{"compound": "orthorhombic Cu2ZnSnO4", "space_group": "Pmm2", "system": "Mg replacing Cu (site 1 of 2), 1 out of 8", "method": "r2SCAN+D3(BJ)", "mean dopant-site bond length (CN = 4) [Å]": 2.000}
{"compound": "rhombohedral ordered CdSe0.6Te0.4", "space_group": "R3m", "system": "(010) face, t_film = 4.4 Å", "method": "GGA-PBEsol", "E_vac − E_CBM [eV]": 3.7}
{"compound": "KOsOBr4", "system": "Ba replacing K in a sheet, 1 out of 4", "method": "GGA-PBEsol", "remark": "doubtful: the cells may be in different spin or electronic states, so their differences needn't come from the stated change", "total spin magnetic moment of the cell [μB]": 0.000}
{"compound": "cubic Hf2MnRh", "space_group": "Fm-3m", "system": "(110) face, t_film = 6.7 Å", "method": "PBEsol+DMFT", "calculated energy gap [eV]": 0.0}